TASK on r2SCAN geometries gives hexagonal ZnO (P63mc) with Mo substituting for 2.78% of the Zn atoms (1.2×10²¹ cm⁻³) (without spin-orbit coupling, r2SCAN cell size and shape kept as before doping, periodically spaced neutral dopants, local point group 3m) (remark: the same calculation in HSE06 missed its lab check; the Fermi level is uncertain; dopant states pin the Fermi level, so the carrier count is an estimate) a Fermi level above the valence band edge of 3.428 eV and a rise of the absorption edge of 1.548 eV.
LAK on r2SCAN geometries gives InGaZnO$_4$:Si (R3m) at a doping concentration of 7.7×10²⁰ cm⁻³ (6.25% of In replaced) (Ga and Zn ordered into separate layers, periodic impurities in the neutral charge state, lattice vectors from r2SCAN before doping, SOC off) (remark: the same calculation in HSE06 missed its lab check) a Fermi level above the valence band edge of 2.866 eV, a rise of the absorption edge of 0.896 eV, an optical effective mass of the electrons of 0.399 m_e and a unscreened plasma energy of 1.63 eV.
HSE06 on r2SCAN geometries gives R3m InGaZnO$_4$ with 25% of the Ga atoms replaced by Ge (3.1×10²¹ cm⁻³) (Ga and Zn ordered into separate layers, periodic impurities in the neutral charge state, lattice vectors from r2SCAN before doping, SOC off) (remark: this method missed its lab check; the Fermi level is uncertain) a Fermi level above the valence band edge of 4.650 eV and a rise of the absorption edge of 1.661 eV.
HSE06 on r2SCAN geometries gives P-doped 4H-SiC (P6₃mc, 1.3×10²¹ cm⁻³, 2.78% of Si sites substituted) (r2SCAN cell dimensions of the dopant-free crystal, periodic neutral dopants, k site 4-fold coordinated by C, local point group 3m, spin-orbit effects excluded) (remark: this method missed its lab check; another form is close in energy, and other methods may prefer it; the Fermi level is uncertain) a Fermi level above the valence band edge of 3.458 eV.
r2SCAN gives heavily doped Ge (Fd-3m) with P substituting for 0.463% of the host atoms (2.0×10²⁰ cm⁻³) (non-SOC calculation, ordered array of neutral impurities, host at its undoped r2SCAN lattice constants, conduction band edge defined at L) (remark: the same calculation in HSE06 missed its lab check; the sampled k-points may miss some valleys) a Fermi level above the valence band edge of 0.635 eV, a rise of the absorption edge of 0.276 eV, an optical effective mass of the electrons of 0.138 m_e and a unscreened plasma energy of 1.42 eV.
HSE06 on r2SCAN geometries gives Ia-3 In$_2$O$_3$ containing 1.9×10²¹ F atoms/cm³ in place of 4.17% of the O atoms (non-SOC calculation, ordered array of neutral impurities, host at its undoped r2SCAN lattice constants) (remark: this method missed its lab check) a Fermi level above the valence band edge of 4.103 eV, a rise of the absorption edge of 1.542 eV, an optical effective mass of the electrons of 0.430 m_e and a unscreened plasma energy of 2.47 eV.
r2SCAN gives tetragonal SnO$_2$ (P42/mnm) doped with 5.7×10²⁰ cm⁻³ Sb (2.08% of the Sn sites) (non-SOC calculation, ordered array of neutral impurities, host at its undoped r2SCAN lattice constants) (remark: the same calculation in HSE06 missed its lab check) a Fermi level above the valence band edge of 2.600 eV, a rise of the absorption edge of 0.941 eV, an optical effective mass of the electrons of 0.345 m_e and a unscreened plasma energy of 1.51 eV.